Simulation summary

Compound; Case; Functional; Remark; Result
tetragonal (P42/nmc) Hf0.5Zr0.5O2 with Al on 9.38% of the cation sites and P on 9.38% of the cation sites; stress-free, one quasi-random Hf13Zr13Al3P3O64 cell; HSE06 on r2SCAN+rVV10 geometries; "not checked against measurements; the tetragonal cell is distorted, and is tetragonal only on average"; theoretical band-gap energy (counting any defect levels) 5.4 eV
clean α-Al2O3(0001); "surface Al atom (bonded to 5 O; 0.7 Å below the adsorbate-free surface's top heavy atom) beside reacted GaMe3 (split into CH3Ga (on O) and 2 × CH3 (on Al)), coverage 0.73 × 10¹⁴ cm⁻²"; r2SCAN ΔSCF on r2SCAN+rVV10 geometries; "its lab check passed, but had no case like this; other products may be lower"; "Al 2p3/2 core-level shift with respect to the substrate line -0.07 eV; initial-state contribution to the substrate-referenced aluminum 2p3/2 binding-energy shift -0.23 eV; relaxation contribution to the Al 2p3/2 chemical shift with respect to the substrate peak 0.16 eV"